Calculated properties

Crystal; Case; Theory; Remark; Rh 3d5/2 binding energy (referenced to the Fermi level, calibrated to one measured line) [eV]; Rh 3d5/2 core-level shift with respect to the substrate line [eV]
bare Rh(111); "surface Rh atom (bonded to 9 Rh, and to N of the adsorbate; 0.1 Å above the adsorbate-free surface's top heavy atom; one of 4 alike) beside the adsorbed product of the step N2H4 → NH2* + NH2* (N2H4 dissociates at its N-N bond), coverage 1.01 per nm²"; PBEsol ΔSCF on r²SCAN+rVV10 geometries; the product may have lower forms; 307.12; -0.09